Computed values

r2SCAN meta-GGA run on NbPt3 (I4/mmm) finished: total magnetic moment per atom = 0.00 μ_B/atom
HSE06 hybrid DFT run on CaHfO8Ta2 (C2/c) finished: computed Eg (direct) = 5.98 eV, density = 7.91 g/cm3, E_hull (compound itself excluded from the hull) = 11 meV/atom
r2SCAN meta-GGA run on D022 HfGa3 (I4/mmm), (100) surface finished: E_surf = 1.49 J m-2
r2SCAN meta-GGA run on AlB2Ru2 (Cmmm), neutral vacancy on the B sublattice (V(B)), B-rich limit finished: defect formation enthalpy ΔHf = -0.60 eV
r2SCAN meta-GGA run on BPt2 (Pnnm) finished: shear modulus μ = 63 GPa, elastic modulus = 173 GPa
r²SCAN+rVV10, against HSE06's band edges run on Ca2BeAs2 (Ibam), interstitial H finished: donor ionization energy = 0.73 eV, defect acceptor level above the valence band edge = 0.55 eV, deepest defect transition level, from the nearer of the VBM and CBM = 0.55 eV, formation energy of H_i⁺ at the VBM = 1.03 eV
the study of a defect in HSE06 (with r²SCAN+rVV10's lattice and size correction) run on AgGaMg3Te5 (P2_1), Hf dopant on a Ga site (Hf(Ga)) finished: HSE06 hafnium donor ionization energy = 0.33 eV, defect acceptor charge transition level (CTL) relative to EV from the HSE06 hybrid functional = 1.77 eV, HSE06 energy separation between the deepest defect level and the nearest band edge = 0.33 eV
r2SCAN meta-GGA run on Ni5PtZn2 (P-4m2) finished: largest atomic magnetic moment = 0.80 μB, μ_0M_s = 0.39 T, absolute DOS spin polarization at EF = 61 %, ferromagnetic stabilization energy relative to the lowest competing magnetic order = 36 meV per magnetic atom
r2SCAN meta-GGA run on Ba3N (P6_322) finished: cell volume per atom = 37.9 Å³ per atom
r²SCAN+rVV10 run on GaInS2 (Pmn2_1) finished: density = 4.69 g/cm3, E_hull (compound itself excluded from the hull) = 47 meV/atom, E_coh per atom = 3.64 eV per atom
r2SCAN meta-GGA run on orthorhombic La2O5Ti(210) surface finished: r2SCAN-calculated energy of nondissociative adsorption of H2 = -0.09 eV
r²SCAN+rVV10 run on Ag5Hf2F13 (P-1) finished: total magnetic moment per atom = 0.00 μ_B/atom
DFT-LDA run on Ge16Hf15Nb (Cm) finished: density = 11.83 g/cm3, E_hull (compound itself excluded from the hull) = 25 meV/atom, DOS at the Fermi level = 0.27 per eV per atom
r2SCAN meta-GGA run on BHf2N (P-6m2) finished: total magnetic moment per atom = 0.00 μ_B/atom
HSE06+D3 run on Sn2P2Se6 (R-3) finished: total magnetic moment per atom = 0.00 μ_B/atom
r2SCAN meta-GGA run on Co2GeSi (P21), (101) surface, no spin finished: E_surf = 1.65 J m-2
r2SCAN meta-GGA run on AcBi12O36Sc11 (P1) finished: incompressibility = 87 GPa
r2SCAN meta-GGA run on K2BeF4 (potassium tetrafluoroberyllate) (Pnma) finished: Wulff-averaged surface energy = 0.36 J m-2, Wulff area ratio A_{hkl}/A_total for the dominant form = 23 %, flatness of the equilibrium crystal shape = 1.08, elongation of the Wulff polyhedron = 1.01, equilibrium morphology sphericity = 0.94, nanoparticle formation energy (size 5 nm) = -3.281 eV per atom
r2SCAN meta-GGA run on C2Pb3Zr4(0001) surface (P3m1) finished: r2SCAN-calculated energy of nondissociative adsorption of H2O = -0.10 eV
OFR2 run on GaMn2Nb (Fm-3m) finished: largest atomic magnetic moment = 1.23 μB, μ_0M_s = 0.44 T, absolute DOS spin polarization at EF = 100 %, ferromagnetic stabilization energy relative to the lowest competing magnetic order = 51 meV per magnetic atom
DFT (PBEsol) run on BNiTa (Cmcm) finished: shear modulus μ = 165 GPa, elastic modulus = 412 GPa
r²SCAN+rVV10 run on As3Ca3Mg2 (P6_3/mcm) finished: shear modulus μ = 28 GPa, elastic modulus = 72 GPa
r²SCAN+rVV10 run on K12OTe11Zn6 (Cm) finished: shear modulus μ = 8 GPa, elastic modulus = 22 GPa
DFT (PBEsol) run on Al2Rh (I4/mmm) finished: total magnetic moment per atom = 0.00 μ_B/atom
r²SCAN+rVV10 run on PbZn5BeIn8Se20 (I-4) finished: computed band gap Eg = 0.66 eV
r2SCAN meta-GGA run on SiO2 (P6222), (11-20) surface (remark: may be polar) finished: E_surf = 2.97 J m-2 [lab value: SiO2 (quartz, P3121): surface energy = 0.76 J/m² (single crystal, (11-20) face, 298 K, double cantilever cleavage)]
the study of adsorption in HSE06+D4 (starting from r²SCAN's structures) run on ZnZrO3 (zinc zirconate) (R-3), (0001) slab, slab: large finished: energy of adsorption of fluorine from D4-corrected HSE06 = 2.39 eV
r2SCAN meta-GGA run on Al3CuPd2 (P-3m1) finished: incompressibility = 161 GPa
r²SCAN+rVV10 run on Al6O13Sr4 (I-43m) finished: density = 3.24 g/cm3, E_hull (compound itself excluded from the hull) = 54 meV/atom, E_coh per atom = 6.21 eV per atom
r²SCAN+rVV10 run on KLa3SnTe3 (P2_1/m) finished: cell volume per atom = 36.7 Å³ per atom
DFT (PBEsol) run on BBe2N4P(102) surface (I-4) (remark: may be polar) finished: E_surf = 2.82 J m-2
r²SCAN+rVV10 run on Cu3Hf5In3Pb2Pt2 (Cm) finished: total magnetic moment per atom = 0.00 μ_B/atom